DFT results

| Crystal | Space group | System | Theory | Remark | Result |
|---|---|---|---|---|---|
| orthorhombic TaNiAs | Pnma, #62 | crystal structure from r2SCAN, cell edges b, a, c in order of increasing length | HSE06 + Boltzmann transport with a constant relaxation time | the same calculation in r2SCAN missed its lab check on Hall coefficients for a constant mean free path; a component's sign depends on the scattering that is assumed | ordinary weak-field Hall coefficient at 295 K (negative if electron-like) (field along a) 23.0 ×10⁻¹⁰ m³/C; ordinary weak-field Hall coefficient at 295 K (negative if electron-like) (field along b) 61.0 ×10⁻¹⁰ m³/C; ordinary weak-field Hall coefficient at 295 K (negative if electron-like) (field along c) -6.96 ×10⁻¹⁰ m³/C; ordinary weak-field Hall coefficient at 295 K (negative if electron-like) (averaged over directions) 25.7 ×10⁻¹⁰ m³/C |
| amorphous HfO2 on amorphous SiO2 | - | mean line of the regular O atoms inside the amorphous HfO2 in a stack | PBEsol ΔSCF on HSE06 geometries | one small model of the interface | core-level O 1s binding energy (from the valence band maximum of amorphous HfO2, calibrated to one measured line) 528.68 eV |